Calculated properties

Task: estimate the SevenNet-0 (machine-learned potential) result for Hf$_{3}$Se (Cmcm, #63) (remark: doubtful: it relaxed to a cell whose proportions differ from the given one's by over 8%).
Answer: lowest zone-center optical phonon frequency (negative if imaginary) 47.79 cm^-1

Task: estimate the DFT (PBEsol) result for In$_{3}$Ga$_{3}$Sb$_{5}$As (P3m1, #156).
Answer: elastic stiffness coefficient c$_{44}$ 22.29 GPa, Voigt-Reuss-Hill Poisson ratio ν$_{VRH}$ 0.283, Vickers hardness (empirical model) 3.698 GPa, longitudinal wave velocity of the polycrystalline aggregate 3.796 km/s, isotropic aggregate V$_{S}$ 2.089 km/s and Debye temperature from elastic constants 221.8 K

Task: estimate the WC result for BaNiGe (P4/nmm, #129).
Answer: density of states N(E) averaged over approximately E$_{F}$ ± 0.2 eV 0.730 states/eV per atom

Task: estimate the DFT (PBEsol) result for SC16 GaAs (Pa$\bar{3}$, #205) ((111) biaxial strain, ε$_{∥}$ = +2.25%, ε$_{⊥}$ = 0).
Answer: lowest zone-center optical phonon frequency (negative if imaginary) 58.97 cm^-1

Q: What does PET-OMat-S (machine-learned potential) give for HfTiSi (Ima2, #46)?
A: The average volume per atom is 17.3 Å³ per atom.

Q: What does DFT-LDA give for VRuPtPd (Pmmm) (on the lattice of TaRuPtPd)?
A: The density of states N(E) averaged over approximately E$_{F}$ ± 0.2 eV is 1.095 states/eV per atom and the mean Fermi speed is 2.737 10⁵ m/s.

Task: estimate the r2SCAN+rVV10 result for SrCo2Al9 (P6/mmm).
Answer: density of states N(E) averaged over approximately E$_{F}$ ± 0.4 eV 0.165 states/eV per atom

Task: estimate the r2SCAN+D4 result for B$_{6}$PAs$_{3}$Sb$_{2}$ (P3m1, #156).
Answer: calculated band gap 0.61 eV

Q: What does DFT (PBEsol) give for MgAl$_{2}$Se$_{4}$ (Cccm, #66) (remark: without LO-TO splitting)?
A: The highest phonon wavenumber at q = 0 (without LO–TO splitting) is 423 cm^-1.

Task: estimate the r2SCAN meta-GGA result for ZrNbC$_{2}$ (R3m, #160) (remark: without LO-TO splitting).
Answer: highest phonon wavenumber at q = 0 (without LO–TO splitting) 668 cm^-1

Q: What does DFT (PBEsol) give for RuNi2Al2Ge (I4/mmm)?
A: The K$_{0}$ is 188 GPa.

Q: What does HSE06 hybrid DFT give for SrLi2O2 (I41/amd)?
A: The calculated band gap is 4.66 eV.

Task: estimate the PET-OMat-S (machine-learned potential) result for Cu$_{2}$SiS$_{3}$ (Imm2, #44).
Answer: E$_{form}$ -0.44 eV per atom

Q: What does HSE06 hybrid DFT give for AlGeTe3 (P-31m)?
A: The calculated minimum vertical band gap is 1.759 eV.

Q: What does DFT (PBEsol) give for ordered Sr$_{0.8}$Ca$_{0.2}$Te (I4/mmm, #139) (remark: doubtful)?
A: The electron band mass is 0.33 m_0.

Task: estimate the DFT (PBEsol) result for YSbO$_{2}$S (P3m1, #156).
Answer: average volume per atom 16.4 Å³ per atom